## SiH in P-3m1, No. 164, nanosheet, 3 layers
r2SCAN+D3(BJ) results
vertical height h between the lowest and highest atoms: 13.71 Å
mean interlayer distance: 5.003 Å

## tantalum molybdenum selenide (TaMoSe4), bismuth-for-tantalum substitution in a sheet, 16.7% Bi
PBE results
vertical height h between the lowest and highest atoms: 3.421 Å
average distance from the dopant site to its 6 nearest neighbors: 2.840 Å
per-atom area change ΔA/A_0: 2.079 %

## ordered Sr0.5Ca0.5H2, (010)-oriented film, about 14 Å thick (on the ordered crystal's own axes), with Br for the outermost H
PBEsol results
vertical height h between the lowest and highest atoms: 14.46 Å
distance from a substituted site to the nearest host atom in the film: 2.937 Å

## GST124, neutral antimony-on-tellurium antisite (next to 3 Ge and 3 Sb) in a sheet, 28-atom cell
PBE results
vertical height h between the lowest and highest atoms: 11.15 Å
average nearest-neighbor outward relaxation at the defect site: -0.058 Å
largest host-atom relaxation distance: 0.163 Å

## gallium selenide, neutral gallium-on-selenium antisite in a sheet, 36-atom cell
PBEsol results
vertical height h between the lowest and highest atoms: 4.915 Å
average nearest-neighbor outward relaxation at the defect site: 0.187 Å
largest host-atom relaxation distance: 0.216 Å

## HfSTe, neutral vacant sulfur site in a sheet, 36-atom cell
PBEsol results
vertical height h between the lowest and highest atoms: 3.432 Å
average nearest-neighbor outward relaxation at the defect site: 0.437 Å
largest host-atom relaxation distance: 0.437 Å

## ordered GaSe0.5S0.5, bromine-for-selenium substitution in a sheet, 1 in 8
PBE results
vertical height h between the lowest and highest atoms: 4.941 Å

## gallium telluride, neutral tellurium-on-gallium antisite in a sheet, 36-atom cell
PBEsol results
vertical height h between the lowest and highest atoms: 5.825 Å
average nearest-neighbor outward relaxation at the defect site: 0.261 Å
largest host-atom relaxation distance: 0.892 Å